* GeSi2 (space group P3m1, trigonal), As at the Si position (next to 4 Si), 1 of 16 replaced: MS2 (remark: doubtful: the moment doesn't fit the electron count, so bands are partly filled on this k-mesh) cell spin magnetic moment 0.721 μ_B, maximum site-projected spin moment 0.032 μ_B
* InMnO3 (space group P63/mmc), Sn substituting for Mn, 25% Sn: HSE (remark: not the ground state) cell spin magnetic moment 12.29 μ_B, maximum site-projected spin moment 3.358 μ_B
* C2Ca (space group I4/mmm, tetragonal), neutral missing C atom, 48 atoms per supercell: r2SCAN+rVV10 (remark: doubtful: the moment doesn't fit the electron count, so bands are partly filled on this k-mesh) cell spin magnetic moment 2.148 μ_B, maximum site-projected spin moment 1.550 μ_B
* AgNO2 (space group Imm2, orthorhombic), neutral missing N atom, 32 atoms per supercell: r2SCAN+D3(BJ) cell spin magnetic moment 1 μ_B, maximum site-projected spin moment 0.428 μ_B
* O2Si (space group C2, monoclinic), N at the O position (site 5 of 5), 12.5% N substitution: SCAN cell spin magnetic moment 1 μ_B, maximum site-projected spin moment 0.599 μ_B
* CdClHO (space group P6_3mc, hexagonal), P at the O position, 1 of 8 replaced: GGA-PBEsol cell spin magnetic moment 1 μ_B, maximum site-projected spin moment 0.064 μ_B
* KO (space group P-62m), Cl substituting for O (site 1 of 2), 1 in 18: LDA cell spin magnetic moment 1 μ_B, maximum site-projected spin moment 0.170 μ_B
* zinc-blende CdSe (space group F-43m), neutral Cd vacancy, 32-atom cell: LDA cell spin magnetic moment 0.002 μ_B, maximum site-projected spin moment 0.000 μ_B
* CdMgO4Zn2 (space group Pm, monoclinic), Au at the Zn position (site 1 of 2), 1 of 8 replaced: LDA cell spin magnetic moment 0.995 μ_B, maximum site-projected spin moment 0.331 μ_B
* O4WZn (space group P2/c, monoclinic), Ta at the W position, 1 of 4 replaced: GGA-PBE cell spin magnetic moment 0.977 μ_B, maximum site-projected spin moment 0.108 μ_B
* MgCr2O4 (space group I41/amd), Ag substituting for Mg, 1 in 4: GGA-PBEsol (remark: doubtful) cell spin magnetic moment 0.000 μ_B, maximum site-projected spin moment 2.218 μ_B
* AlGa2In2P5 (space group Cm, monoclinic), neutral Ga antisite on the P site (next to 2 Al, 1 Ga and 1 In), 30 atoms per supercell: GGA-PBEsol (remark: doubtful) cell spin magnetic moment 0.303 μ_B, maximum site-projected spin moment 0.048 μ_B
* GeO8Sn3 (space group Immm, orthorhombic), N at the O position (site 3 of 3), 1 of 16 replaced: GGA-PBEsol cell spin magnetic moment 1 μ_B, maximum site-projected spin moment 0.299 μ_B
* O5Ta2 (space group Cmmm, orthorhombic), N at the O position (site 3 of 3), 1 of 20 replaced: r2SCAN+D3(BJ) cell spin magnetic moment 1 μ_B, maximum site-projected spin moment 0.588 μ_B
* Ga3InS4 (space group P3m1, trigonal), As at the S position (site 2 of 4), 1 of 16 replaced: r2SCAN+rVV10 (remark: doubtful: the moment doesn't fit the electron count, so bands are partly filled on this k-mesh) cell spin magnetic moment 0.803 μ_B, maximum site-projected spin moment 0.136 μ_B
* AlAs3GaIn (space group Pm, monoclinic), neutral missing As atom (site 2 of 6), 24 atoms per supercell: GGA-PBEsol (remark: doubtful) cell spin magnetic moment 0.176 μ_B, maximum site-projected spin moment 0.012 μ_B
* PtTe2, V substituting for Pt in a sheet, 1 in 12: GGA-PBE (remark: doubtful: the moment doesn't fit the electron count, so bands are partly filled on this k-mesh) cell spin magnetic moment 1.612 μ_B, maximum site-projected spin moment 1.645 μ_B
* MoO4W (space group P-6m2, hexagonal), neutral missing W atom, 24 atoms per supercell: LDA cell spin magnetic moment 0.091 μ_B, maximum site-projected spin moment 0.021 μ_B
* As2Ga3In2P3 (space group Cm, monoclinic), neutral missing P atom (next to 1 Ga and 3 In), 30 atoms per supercell: GGA-PBE (remark: doubtful) cell spin magnetic moment 0.103 μ_B, maximum site-projected spin moment 0.016 μ_B
* Al8AsP7 (space group R3m, rhombohedral), neutral missing Al atom (site 2 of 8), 48 atoms per supercell: GGA-PBE (remark: doubtful: the moment doesn't fit the electron count, so bands are partly filled on this k-mesh) cell spin magnetic moment 1.251 μ_B, maximum site-projected spin moment 0.264 μ_B
* ReO3-type F3Sc, Mn at the Sc position, 1 of 8 replaced: GGA-PBE cell spin magnetic moment 4 μ_B, maximum site-projected spin moment 3.334 μ_B
* α-N4Si3 (space group P31c, trigonal), Ge at the N position (site 2 of 4), 1 of 16 replaced: revTPSS (remark: doubtful: the moment doesn't fit the electron count, so bands are partly filled on this k-mesh) cell spin magnetic moment 0.500 μ_B, maximum site-projected spin moment 0.157 μ_B
* H2Mg (space group Imma, orthorhombic), neutral missing H atom (2-fold site), 72 atoms per supercell: GGA-PBEsol cell spin magnetic moment 1 μ_B, maximum site-projected spin moment 0.020 μ_B
* cubic CaZrO3 (space group Pm-3m), Nb substituting for Zr, 25% Nb: GGA-PBE (remark: doubtful) cell spin magnetic moment 0.118 μ_B, maximum site-projected spin moment 0.052 μ_B